Relaxed structures from a DFT study of an O vacancy near the interface of SiO2 on the polar faces of 4H-SiC (model 3)

They can include metastable forms and reference structures, such as a clean host or a free molecule. Learned potentials proposed many of the starting structures, and made any amorphous part.

A periodic cell (C182H16O123Si238, charge +2), relaxed in HSE06:
559
Lattice="10.6704 11.089 0 -11.524 11.089 0 -0.2774 0.1456 26.3739" pbc="T T T"
C 4.113 4.492 0.623
C 3.272 7.48 0.602
C 3.69 15.583 0.601
C 2.842 18.576 0.588
C -0.971 3.013 0.741
C -5.596 9.648 0.681
C 5.504 9.641 0.691
C -3.494 11.879 0.676
C 7.601 11.875 0.683
C -6.5 12.615 0.713
C 4.6 12.615 0.709
C -1.398 14.104 0.739
C -4.397 14.851 0.692
C 6.709 14.856 0.676
C 0.033 0.054 0.758
C 1.953 2.183 0.759
C 1.15 5.221 0.758
C -1.804 5.97 0.798
C -4.789 6.712 0.765
C 6.307 6.708 0.777
C 0.333 8.174 0.801
C -2.588 8.976 0.82
C 8.508 8.979 0.827
C -8.691 10.413 0.839
C 2.411 10.413 0.842
C -0.391 11.144 0.756
C 1.527 13.272 0.756
C 0.723 16.311 0.753
C -2.232 17.059 0.803
C -0.098 19.262 0.802
Si 3.284 13.841 1.241
Si 0.723 3.498 1.348
Si -2.251 4.245 1.327
Si 2.861 5.739 1.279
Si -6.092 7.943 1.301
Si 5.008 7.939 1.315
Si -6.916 10.886 1.288
Si 4.185 10.885 1.29
Si -1.755 12.355 1.28
Si 9.34 12.353 1.283
Si -4.791 13.115 1.319
Si 6.308 13.118 1.313
Si -7.815 13.838 1.25
Si 0.297 14.588 1.345
Si -2.68 15.333 1.328
Si -5.682 16.069 1.316
Si 5.417 16.071 1.3
Si 2.435 16.83 1.264
Si -0.108 6.459 1.374
Si -3.073 7.205 1.355
Si 2.027 8.661 1.381
Si -0.871 9.447 1.412
Si -3.925 10.183 1.365
Si 7.171 10.181 1.377
Si -0.536 17.546 1.376
Si -3.5 18.294 1.359
Si 1.598 19.749 1.377
Si -1.299 20.536 1.416
Si -9.904 11.634 1.629
Si 1.196 11.635 1.629
C 0.745 3.501 3.24
C -2.245 4.239 3.221
C 2.883 5.733 3.188
C -3.084 7.218 3.238
C -6.091 7.944 3.199
C 5.007 7.944 3.21
C -3.933 10.164 3.24
C 7.164 10.165 3.25
C -6.932 10.889 3.203
C 4.168 10.891 3.206
C -1.795 12.368 3.205
C 9.3 12.367 3.208
C -4.798 13.112 3.207
C 6.299 13.114 3.204
C -7.804 13.851 3.175
C 3.294 13.853 3.17
C 0.319 14.59 3.238
C -2.671 15.329 3.223
C -5.668 16.071 3.204
C 5.43 16.071 3.194
C 2.457 16.822 3.179
C -3.51 18.308 3.243
C -0.1 6.463 3.258
C 2.04 8.669 3.268
C -0.922 9.429 3.289
C -0.526 17.551 3.26
C 1.611 19.757 3.265
C -1.349 20.518 3.293
C -9.912 11.634 3.421
C 1.187 11.636 3.42
Si 2.457 4.004 3.831
Si -3.525 5.477 3.836
Si 4.582 6.219 3.836
Si -4.378 8.435 3.846
Si -5.224 11.388 3.846
Si -3.085 13.601 3.837
Si 8.01 13.601 3.837
Si -6.088 14.347 3.821
Si 5.008 14.348 3.819
Si 2.031 15.094 3.829
Si -3.949 16.567 3.84
Si 4.155 17.307 3.828
Si 0.308 1.795 3.908
Si -0.535 4.74 3.86
Si 1.609 6.948 3.872
Si -1.374 7.7 3.879
Si 6.721 8.435 3.854
Si -7.356 9.171 3.86
Si 3.742 9.173 3.865
Si 0.766 9.89 3.946
Si -2.22 10.656 3.871
Si 8.878 10.655 3.876
Si 5.873 11.391 3.85
Si -8.181 12.139 3.887
Si 2.917 12.141 3.888
Si -0.117 12.886 3.909
Si -0.96 15.828 3.863
Si 1.183 18.035 3.871
Si -1.799 18.788 3.883
Si 0.34 20.976 3.947
C 2.463 4.006 5.736
C -3.521 5.48 5.734
C 4.589 6.223 5.733
C -4.378 8.433 5.741
C 6.723 8.434 5.75
C -5.223 11.388 5.74
C 5.875 11.388 5.747
C -3.085 13.607 5.736
C 8.01 13.605 5.739
C 5.017 14.349 5.723
C -6.08 14.35 5.721
C 2.038 15.095 5.736
C -3.944 16.57 5.737
C 4.16 17.31 5.729
C 0.321 1.792 5.791
C -0.526 4.745 5.756
C 1.612 6.957 5.765
C -1.378 7.701 5.77
C -7.358 9.178 5.758
C 3.742 9.18 5.761
C 0.762 9.907 5.82
C -2.229 10.653 5.764
C 8.87 10.652 5.771
C -8.194 12.139 5.775
C 2.905 12.139 5.777
C -0.104 12.882 5.79
C -0.949 15.834 5.758
C 1.187 18.045 5.766
C -1.802 18.79 5.775
C 0.335 20.994 5.823
Si -2.235 4.248 6.349
Si -4.797 13.116 6.343
Si 6.297 13.115 6.349
Si -5.654 16.079 6.344
Si 5.438 16.078 6.345
Si 0.758 3.52 6.375
Si 2.89 5.729 6.369
Si -0.095 6.472 6.38
Si -3.091 7.206 6.359
Si -6.083 7.94 6.367
Si 5.016 7.943 6.37
Si 2.043 8.677 6.405
Si -0.954 9.422 6.405
Si -3.94 10.153 6.364
Si 7.158 10.155 6.372
Si -6.923 10.897 6.377
Si 4.173 10.899 6.385
Si -9.911 11.646 6.398
Si 1.187 11.647 6.403
Si -1.809 12.379 6.379
Si 9.286 12.378 6.379
Si -7.779 13.868 6.361
Si 3.317 13.868 6.369
Si 0.334 14.608 6.383
Si -2.657 15.337 6.353
Si 2.463 16.815 6.373
Si -0.519 17.558 6.387
Si -3.513 18.295 6.366
Si 1.617 19.762 6.407
Si -1.379 20.508 6.411
C -2.225 4.254 8.237
C -3.083 7.21 8.245
C -4.797 13.114 8.228
C 6.298 13.112 8.24
C -7.784 13.869 8.246
C -2.646 15.345 8.237
C -5.654 16.083 8.232
C 5.437 16.081 8.236
C -1.377 1.287 8.263
C 0.764 3.522 8.271
C 2.888 5.734 8.263
C -0.087 6.485 8.275
C -6.087 7.94 8.26
C 5.015 7.943 8.262
C -9.058 8.682 8.302
C 2.041 8.683 8.296
C -0.95 9.429 8.297
C -3.938 10.147 8.255
C 7.162 10.15 8.268
C -6.93 10.897 8.262
C 4.166 10.898 8.273
C 1.185 11.649 8.302
C -9.914 11.65 8.301
C -1.803 12.377 8.255
C 3.312 13.867 8.255
C 0.341 14.609 8.275
C 2.459 16.821 8.268
C -0.511 17.572 8.281
C -3.504 18.301 8.253
C -1.374 20.516 8.308
Si -3.943 3.76 8.828
Si -4.36 14.849 8.825
Si -0.104 0.063 8.918
Si 2.048 2.293 8.896
Si -0.95 3.012 8.856
Si 4.163 4.499 8.871
Si 1.186 5.25 8.891
Si -1.798 5.989 8.864
Si -4.788 6.72 8.86
Si 6.315 6.721 8.861
Si 3.312 7.452 8.913
Si 0.336 8.211 8.931
Si -2.651 8.923 8.909
Si -5.648 9.663 8.878
Si 5.45 9.666 8.886
Si -8.631 10.406 8.906
Si 2.462 10.406 8.921
Si -0.53 11.156 8.923
Si -3.509 11.877 8.852
Si 7.586 11.879 8.862
Si -6.511 12.63 8.857
Si 4.579 12.631 8.874
Si 1.619 13.378 8.918
Si -1.371 14.099 8.869
Si 3.727 15.585 8.886
Si 0.758 16.334 8.911
Si -2.218 17.075 8.876
Si 2.882 18.534 8.922
Si -0.092 19.291 8.945
Si -3.076 20.011 8.919
C -3.938 3.763 10.694
C -1.779 5.993 10.749
C -4.78 6.726 10.74
C -3.513 11.866 10.726
C -6.52 12.629 10.742
C -1.368 14.09 10.749
C -4.353 14.853 10.69
C -5.199 17.817 10.74
C -0.106 0.078 10.848
C -0.947 3.005 10.75
C 4.155 4.502 10.764
C 1.184 5.258 10.802
C 3.306 7.449 10.827
C 0.344 8.229 10.849
C -2.638 8.914 10.823
C -5.651 9.659 10.767
C 5.453 9.662 10.775
C -8.632 10.415 10.813
C 2.46 10.406 10.826
C -0.535 11.166 10.833
C 7.586 11.87 10.755
C 4.573 12.63 10.764
C -9.471 13.394 10.816
C 1.625 13.384 10.829
C 3.717 15.588 10.782
C 0.753 16.341 10.813
C -2.199 17.084 10.762
C 2.871 18.535 10.839
C -3.062 20.005 10.838
C -0.086 19.312 10.872
Si -2.229 4.263 11.285
Si -5.228 5 11.295
Si -4.79 13.119 11.265
Si 6.294 13.124 11.286
Si -2.634 15.345 11.298
Si -5.636 16.086 11.286
Si 0.743 3.537 11.353
Si 2.89 5.723 11.442
Si -0.088 6.507 11.416
Si -3.075 7.173 11.417
Si -6.074 7.93 11.386
Si 5.033 7.93 11.383
Si -3.937 10.148 11.373
Si 7.161 10.143 11.393
Si -6.912 10.903 11.386
Si 4.176 10.897 11.396
Si -9.899 11.66 11.387
Si 1.183 11.656 11.436
Si -1.85 12.393 11.417
Si 9.251 12.396 11.396
Si -7.739 13.88 11.431
Si 0.318 14.614 11.408
Si -3.493 18.255 11.429
Si -9.046 8.709 11.499
Si 2.051 8.696 11.504
Si -0.946 9.455 11.496
Si 3.336 13.878 11.468
Si 2.444 16.803 11.477
Si -0.509 17.575 11.461
Si -1.373 20.531 11.515
C -2.201 4.269 13.11
C -5.245 5.007 13.111
C -4.796 13.098 13.075
C 6.301 13.1 13.101
C -2.604 15.359 13.12
C -5.654 16.093 13.102
C -3.952 10.123 13.248
C 0.709 3.554 13.313
C -0.064 6.522 13.313
C -3.067 7.124 13.345
C -6.07 7.899 13.262
C 5.037 7.897 13.261
C 7.153 10.129 13.271
C -6.9 10.904 13.278
C 4.196 10.888 13.284
C -9.895 11.707 13.317
C 1.185 11.685 13.318
C -1.906 12.407 13.345
C 0.29 14.621 13.29
C 2.881 5.7 13.397
C -7.704 13.889 13.399
C 2.435 16.787 13.441
C -0.484 17.594 13.382
C -3.489 18.211 13.356
C 2.078 8.702 13.486
C -9.019 8.761 13.451
C -0.94 9.482 13.45
C 9.208 12.426 13.464
C 3.376 13.883 13.454
C -1.367 20.572 13.483
Si 0.278 1.812 13.573
Si -0.614 4.836 13.807
Si 4.655 6.155 13.843
Si -4.355 8.369 13.828
Si 6.75 8.362 13.838
Si -5.183 11.438 13.762
Si 5.9 11.434 13.781
Si -0.181 12.898 13.838
Si -3.228 13.759 13.839
Si -2.83 2.698 13.877
Si 2.453 3.953 13.931
Si -3.57 5.3 13.857
Si 2.935 12.121 13.918
Si -8.126 12.151 13.905
Si -5.846 14.409 13.862
Si 5.219 14.413 13.876
Si -1.002 15.862 13.887
Si -3.972 16.368 13.862
Si 4.202 17.247 13.862
Si 1.622 6.957 14.034
Si -1.382 7.718 13.98
Si -7.233 9.181 13.972
Si 3.861 9.165 13.974
Si -2.315 10.679 13.981
Si 8.779 10.654 14.029
Si 1.965 15.017 14.043
Si 1.219 18.109 14.043
Si -1.805 18.78 14.013
Si -10.306 10.024 14.075
Si 0.799 10.006 14.065
C -3.931 3.775 15.098
C -4.35 14.834 15.082
O -0.926 5.117 15.423
O -5.063 11.656 15.376
O 6.036 11.66 15.395
O -0.323 12.966 15.449
O -6.243 5.939 15.47
O 4.847 5.932 15.46
H -1.372 7.699 15.459
O -4.379 8.253 15.451
O 6.718 8.258 15.463
O 2.988 11.919 15.538
O -8.119 12.023 15.536
O -1.312 15.931 15.516
H -1.827 18.762 15.494
O 2.144 3.695 15.562
O 4.233 9.119 15.604
O -6.855 9.16 15.6
O -2.63 10.682 15.613
O 1.572 6.851 15.725
O 0.986 10.249 15.709
O -10.185 10.445 15.706
O 8.467 10.697 15.658
O 1.634 14.73 15.672
O 1.318 18.339 15.676
H -3.969 3.773 16.183
H -4.341 14.822 16.166
Si -3.972 11.107 16.436
Si -5.525 8.744 16.481
Si 5.565 8.739 16.489
Si 7.107 11.111 16.471
Si 0.597 13.744 16.517
Si 1.952 11.254 16.584
Si -9.197 11.434 16.575
Si 1.205 3.183 16.748
O -0.435 3.111 16.846
Si -0.724 4.721 16.938
Si 4.804 6.018 17.06
Si -1.007 15.98 17.104
Si 4.27 17.143 17.066
Si 1.84 6.348 17.229
O -9.897 12.812 17.209
Si 1.415 17.888 17.23
O 6.3 9.947 17.276
O -4.776 9.951 17.259
O 1.283 12.538 17.333
O 0.942 4.874 17.414
O -3.6 12.293 17.443
O 3.281 5.778 17.525
O -5.859 7.528 17.489
O 5.246 7.512 17.495
O 7.478 12.292 17.486
O -0.408 14.531 17.506
O 0.158 16.981 17.494
O 2.735 17.019 17.48
O 2.694 10.481 17.779
O -8.539 10.712 17.829
O -5.921 15.924 17.783
O 5.026 15.931 17.799
O -1.56 5.581 17.962
O -2.196 16.574 18.032
O 1.427 7.318 18.419
O 1.367 18.99 18.409
Si -3.891 12.721 18.951
Si 7.143 12.759 18.978
O -4.451 14.233 19.035
O 6.549 14.262 19.003
Si 5.197 15.136 19.196
Si -5.756 15.161 19.207
Si 2.562 10.432 19.389
Si -8.565 10.563 19.446
O -1.033 18.738 19.426
Si -1.542 6.198 19.503
Si -1.908 17.355 19.453
O -0.763 7.615 19.618
O 3.965 14.151 19.557
O -7.046 14.252 19.602
O 1.169 9.619 19.692
O -4.98 11.741 19.653
O 6.091 11.75 19.684
Si 0.458 19.315 19.729
Si 0.8 8.046 19.758
O -2.497 12.622 19.763
O 8.535 12.746 19.808
O -3.067 6.448 19.888
O 3.823 9.527 19.859
O -7.291 9.634 19.855
O -9.967 9.839 19.868
O -3.364 17.769 19.993
O 2.571 11.909 20.077
O -8.489 12.053 20.091
O -0.744 5.049 20.326
O -5.53 16.278 20.342
O -5.286 5.147 20.367
O -1.127 16.271 20.381
O -5.265 7.816 20.475
O 5.851 7.826 20.515
Si 3.349 13.194 20.729
Si -4.433 6.461 20.765
Si -7.655 13.275 20.766
Si -4.751 17.621 20.792
Si -6.351 8.919 20.981
Si 4.753 8.895 21.025
O 1.315 7.532 21.201
O 0.91 18.698 21.163
Si -5.228 11.66 21.263
Si 5.815 11.665 21.291
Si -2.445 12.721 21.371
Si 8.584 12.761 21.422
O -6.468 12.619 21.641
O 4.546 12.59 21.638
O -5.525 10.129 21.687
O 5.542 10.133 21.72
O 2.456 14.112 21.705
Si -0.757 4.448 21.843
O -8.572 14.147 21.758
O -2.078 14.219 21.785
Si -1.174 15.548 21.825
O -1.7 3.15 21.907
O -7.32 8.138 21.995
O 3.764 8.129 22.032
O -1.386 11.693 22.008
O 9.658 11.717 22.005
O -3.903 12.277 21.95
O 7.127 12.308 21.983
O 2.805 5.68 22.117
O 2.354 16.778 22.08
O -4.004 6.322 22.319
Si 2.454 7.246 22.329
Si 2.026 18.354 22.288
O 0.701 4.126 22.418
O 0.267 15.22 22.442
O -4.408 17.464 22.363
Si 2.302 4.237 22.643
Si 1.869 15.323 22.604
O -1.46 5.579 22.729
O -1.913 16.561 22.816
O -2.317 9.594 23.277
O 8.748 9.63 23.287
Si -2.863 5.962 23.4
Si -3.282 17.072 23.444
Si -1.587 11.029 23.46
Si 9.492 11.055 23.465
O 1.594 18.688 23.848
O 2.017 7.577 23.883
O -0.121 11.032 24.131
O -11.23 11.054 24.124
O 2.689 4.17 24.224
O 2.309 15.251 24.176
O -2.495 7.238 24.289
O -2.831 18.36 24.287
O -3.298 4.843 24.449
Si -3.039 8.722 24.431
Si -3.451 19.813 24.443
O -4.645 8.653 24.525
O -2.513 11.877 24.463
O 8.585 11.922 24.471
O -3.828 16.046 24.532
O 6.469 8.596 24.554
O -6.275 15.161 24.638
O 4.868 15.251 24.609
O -7.136 9.109 24.687
O 3.977 9.077 24.697
O -5.164 11.129 24.684
O 5.964 11.073 24.68
O -4.337 13.537 24.669
O 6.663 13.489 24.683
O 4.07 6.376 24.773
O 3.634 17.491 24.758
Si -7.933 7.733 25.048
Si 3.903 4.797 25.13
Si 3.176 7.709 25.072
Si 3.489 15.907 25.101
Si 5.394 9.649 25.213
Si -5.722 9.69 25.2
Si -3.937 12.084 25.196
Si 7.152 12.065 25.206
Si -4.784 14.96 25.216
Si 6.335 14.955 25.195
Si -10.705 11.489 25.579
Si 0.399 11.486 25.58
O 1.363 1.969 25.734
O 0.938 13.056 25.731
O -2.535 9.381 25.808
O 8.552 9.41 25.817
O -9.36 10.556 25.806
O 1.747 10.556 25.809
H -1.212 3.181 26.018
H 0.822 5.359 26.034
H -5.047 6.862 26.044
H -6.772 12.746 25.989
H 4.33 12.742 25.985
H -1.64 14.274 26.016
H 0.386 16.449 26.03
H -2.052 6.134 26.082
H 6.05 6.854 26.057
H 0.056 8.333 26.079
H -2.479 17.226 26.088
H -0.378 19.42 26.079
